{"compound": "W4C3", "space_group": "R-3m", "system": "(11-20) surface, 7.5 Å film", "method": "TM", "electronic DOS in a window of about ±0.2 eV centered on the Fermi energy [states/eV per atom]": 0.472}